DFT results

V3Mo2Sn [Cmmm] by MACE-MPA-0 (machine-learned potential) → cell volume per atom 15.2 Å3/atom